DFT results

compound & space group & case & theory & remark & result \\
\hline
SnGe$_4$Si & P1, No. 1 & - & r²SCAN & - & calculated E$_{gap}$ (HOMO-LUMO) 0.174 eV \\
InGaAlAs3 & Imm2 & - & PBE+D3 & doubtful: the gap is so narrow that the bands may be inverted & m$_e$* 0.02 mₑ \\
La$_4$InSnGe$_4$ & P4/m, No. 83 & neutral Ge vacancy (VGe), 30-atom supercell & PBE+D3(BJ) & - & density of states N(E) averaged over approximately E$_F$ ± 0.4 eV 0.519 states/eV per atom \\
β-Si$_3$N$_4$ & - & substitutional C impurity at the N site (CN) (site 1 of 2), 1 out of 16 & PBE & - & net spin magnetic moment per cell 1 μ_B; highest spin moment of any atom 0.688 μ_B \\
Na$_6$S$_2$O$_8$FCl & Fm$\bar{3}$m, No. 225 & substitutional Pb impurity at the Na site (PbNa), 1 out of 12 & HSE03 & doubtful & calculated largest spacing between adjacent energy levels near the Fermi level 4.394 eV; net spin magnetic moment per cell 1 μ_B; highest spin moment of any atom 0.300 μ_B \\
MnFePtGa & F-43m & - & PBEsol & - & density of states N(E) averaged over approximately E$_F$ ± 0.2 eV 1.052 states/eV per atom; mean magnitude of the group velocity on the Fermi surface 2.124 10⁵ m/s; spin polarization near E$_F$ -28.90 %; highest spin moment of any atom 3.106 μ_B \\
TiPtSi$_2$ & Pmc2$_1$, No. 26 & (010) slab, 9.4-Å-thick slab & LDA & - & electron work function 5.0 eV \\
Na$_2$CoSnO$_4$ & C2/m, No. 12 & substitutional Al impurity at the Co site (AlCo), 1 out of 4 & r²SCAN & - & net spin magnetic moment per cell 8.074 μ_B; highest spin moment of any atom 2.388 μ_B \\